DFT results

We ran rev-vdW-DF2 on Ir(CH$_{2}$CHCH$_{2}$)(CO)$_{3}$* → Ir(CH$_{2}$CCH$_{2}$)(CO)$_{3}$* + H* on Ir(211) precovered with 5.5 H/nm² (surface cell area 1.82 nm²) and found that its d$_{TS}$(C-H), breaking bond is 1.48 Å, its absolute value of the transition-state imaginary frequency, frozen slab is 688 cm-1, its Bader charge on the adsorbate in the transition state (net) is -0.28 e and its ZPE correction to E$_{a}$,fwd is -0.09 eV.